Computed values

When HI2Lu in P63/mmc, No. 194 (in the unit cell of LaHI2) is calculated with r²SCAN+D3(BJ), the computed band gap Eg is 3.04 eV.
We ran MACE-MPA-0 (machine-learned potential) on TaZn3 in I4/mmm, No. 139 and found that its bulk modulus B0 is 142 GPa.
When CuF4Ge in C2/c, No. 15 is calculated with PBEsol, the maximum spin magnetic moment on a single atom is 0.663 Bohr magnetons.
When Pb6Se8Si in F-43m, No. 216 is calculated with MACE-MPA-0 (machine-learned potential), the wavenumber of the lowest-lying optical phonon at the Brillouin zone centre (negative if imaginary) is -26.16 cm⁻¹.
We ran HSE06 on Fe2Mn3Pt in P3m1, No. 156 (remark: not the ground state; doubtful: it includes the strain energy of another functional's geometry) and found that its heat of formation is 0.04 eV/atom.
We ran HSE06+BSE on Al5Ga3N8 in C222, No. 21 (+1.5% [100] uniaxial strain, lateral dimensions fixed) and found that its index of refraction at 589 nm (excitons included) is 2.402.
We ran TASK on Al4Ga2P3Sb3 in P-4m2, No. 115 (ordered P-4m2 structure with 22% unlike-atom pairs) and found that its hole effective mass (harmonic mean over directions) is 0.253 m_0.
When NdNiAg4In in Pnma is calculated with PBE (remark: 4f levels left out), the computed band gap on the k-point mesh, which may exceed the true gap (0 if below 0.1 eV) is 0.00 eV.
We ran r2SCAN on AgTeS2 in Pmn21 (+2% biaxial strain in the (010) plane) (remark: doubtful: the average over energy may be far from the value at the Fermi level itself, and can even change the other way) and found that its density of states within about 0.2 eV of the Fermi energy is 0.174 states/eV per atom.
We ran MACE-MPA-0 (machine-learned potential) on C4CrHfZr2 in P1, No. 1 (P1 ordered phase) and found that its transverse wave speed cT in a polycrystalline solid is 4.270 km s⁻¹ and its θD^el is 613.0 K.
We ran PET-OMat-S (machine-learned potential) on CoGe2Hf2NiSi2 in Pm, No. 6 (ordered Pm structure with 75% unlike-atom pairs) and found that its mean atomic volume is 15.1 A^3/atom.
When CoNiSi2 in P21 (+1.2% biaxial strain in the (010) plane) is calculated with PBEsol, the elastic strain energy is 3.289 meV atom⁻¹ and the average in-plane stress (σxx + σyy)/2 (tensile > 0) is 4.213 GPa.